Simulation summary

a free-standing (001) film of 2 cation layers cut from tetragonal (P42/nmc) Hf0.5Zr0.5O2, indexed on a 3.6 × 3.6 × 5.2 Å cell, Hf and Zr in alternate planes, with 2 H2O taken up on each face per 26 Å² cell by r2SCAN+rVV10 (remark: not checked against measurements; it may have no barrier to the lower form; sensitive to the arrangement of H; only metastable) => mean QTAIM charge of the cations in cation plane 1 from the surface with the higher vacuum level 2.70 e, mean QTAIM charge of the cations in cation plane 2 from the surface with the higher vacuum level 2.67 e
isolated Al2O3(100) slab of 6 cation layers built from the θ phase (C2/m), indexed on a 11.8 × 2.9 × 5.6 Å cell, 2×1 cell, with 1 × (3 O replaced by 2 N) on each face per 33 Å² cell by r2SCAN+rVV10 (remark: not checked against measurements) => average Bader charge on the cations of cation plane 1, counting inwards from the surface (mean of the two sides) 2.45 e, average Bader charge on the cations of cation plane 2, counting inwards from the surface (mean of the two sides) 2.50 e, average Bader charge on the cations of cation plane 3, counting inwards from the surface (mean of the two sides) 2.51 e